Computed values

crystal & space group & theory & unit-cell parameter a [angstrom] & b-axis lattice constant [angstrom] & unit cell dimension c [angstrom] \\
\hline
Au4In3Sn3Sb2 & Cm & r²SCAN & 8.322 & 4.579 & 16.11 \\